Calculated properties

| crystal | space group | functional | remark | formation energy referenced to the F4̄3m phases of InSb and InP [meV/atom] |
|---|---|---|---|---|
| In₄SbP₃ | No. 215 | DFT (PBE) | - | 42.95 |
| In₃Sb₂P | No. 119 | PBE+D3(BJ) | doubtful: the cell and its end members may not have kept one structure | 42.05 |